[vdW-DF-cx] PdLa2P2 (space group P6_3/mmc, hexagonal), 1.5 GPa: density of states within about 0.2 eV of the Fermi level = 0.292 states/eV per atom
[LDA] InAgSe2 (space group R-3m, rhombohedral), applied [0001]–[11-20] shear of +1.2%: density of states within about 0.2 eV of the Fermi level = 0.322 states/eV per atom, mean Fermi velocity = 4.006 10⁵ m/s
[vdW-DF-C09] PtRh2Mo (space group Pmm2, orthorhombic), [010] axis strained uniaxially by +0.75%: density of states within about 0.2 eV of the Fermi level = 1.064 states/eV per atom, mean Fermi velocity = 3.531 10⁵ m/s, energy relative to the unstrained cell = 1.073 meV/atom, uniaxial stress, positive in tension = 2.984 GPa
[LDA] InNiRhMg (space group F-43m, cubic): density of states within about 0.2 eV of the Fermi level = 0.534 states/eV per atom, mean Fermi velocity = 4.629 10⁵ m/s
[BEEF-vdW] SnRh (space group C2/m, monoclinic): density of states within about 0.2 eV of the Fermi level = 0.309 states/eV per atom, mean Fermi velocity = 4.096 10⁵ m/s, energy relative to the P213 structure = 51.29 meV/atom
[LDA] Ga2Pu (space group P6/mmm, hexagonal) (remark: doubtful: it relaxed to a cell whose proportions differ from the given one's by over 8%): density of states within about 0.2 eV of the Fermi level = 1.804 states/eV per atom, mean Fermi velocity = 1.746 10⁵ m/s, spin polarisation near the Fermi level = 69.44 %, largest spin moment on one atom = 4.689 μB
[r²SCAN] Mo4Cr2Nb3 (space group P-3m1, trigonal), with the lattice vectors of Nb3W2Mo4 (remark: doubtful): density of states within about 0.2 eV of the Fermi level = 0.656 states/eV per atom
[GGA-PBEsol] Mo3Re2V2 (space group C2/m, monoclinic): density of states within about 0.2 eV of the Fermi level = 0.632 states/eV per atom
[GGA-PBEsol] Fe2WV3 (space group P4/mmm, tetragonal): density of states within about 0.2 eV of the Fermi level = 1.048 states/eV per atom, spin polarisation near the Fermi level = 33.01 %, largest spin moment on one atom = 0.945 μB
[optB86b-vdW] AsTe2 (space group R-3m, rhombohedral): density of states within about 0.2 eV of the Fermi level = 0.786 states/eV per atom
[SCAN] NbTiN2 (space group R-3m, rhombohedral): density of states within about 0.2 eV of the Fermi level = 0.412 states/eV per atom, mean Fermi velocity = 7.283 10⁵ m/s
[r²SCAN] Al3GaNb2 (space group R-3m, rhombohedral) (remark: doubtful): density of states within about 0.2 eV of the Fermi level = 0.568 states/eV per atom